DFT results

1. Si(111), with one H on each top Si atom, then modified (added H: 1.7 per nm²), recoil ejection of SiH from the surface, single trajectory, recoil energy 9.896 eV, whole SiH group kicked along the outward surface normal, 3 Si–Si bonds to the surface, group's Si atom 1.50 Å below the topmost atom, 1.15 nm² cell, 0 K: r²SCAN molecular dynamics gain in potential energy (at 97.69 fs) 8.47 eV